Simulation summary

Compound  Space group  Theory  Magnetization M [μ_B/atom]
Y$_6$S$_{11}$  P2/c  r2SCAN+rVV10  0.0
BiSeO$_2$  P$\bar{1}$  r2SCAN+rVV10  0.0
Bi$_2$Ge$_2$S$_5$  P$\bar{1}$  r2SCAN+rVV10  0.0
Sc$_5$Pt$_2$Bi  Cmcm  r²SCAN  0.0
CoBTe$_3$  P4/nmm  r2SCAN+rVV10  0.0
Mn$_3$Ga$_2$  I4/mmm  r²SCAN  0.0
BaCr2SnS5  I4/mmm  r²SCAN  0.0
Ba$_2$AgAu$_6$  P2/m  r²SCAN  0.0
Mn$_3$FeGe$_3$  P$\bar{6}$c2  r²SCAN  0.0
ZnGa(CN$_2$)N  Pmn2$_1$  r2SCAN+rVV10  0.0
Ca$_2$ZrO$_3$  P1  r²SCAN  0.0
NbMnBe$_2$  R$\bar{3}$m  r²SCAN  0.0